First-principles data

compound  case  method  remark  bond length d(O-Zr) [angstrom]  O(surface)-Cl(adsorbate) bond distance [angstrom]
bare m-ZrO2(-111) surface  surface O atom (bonded to 2 Zr, and to Cl of the adsorbate; 0.1 Å above the adsorbate-free surface's top heavy atom) beside reacted Cl2 (split into Cl (on O) and Cl (on Zr)), at a coverage of 0.75/nm²  r2SCAN+rVV10  other products may be lower  2.24  1.68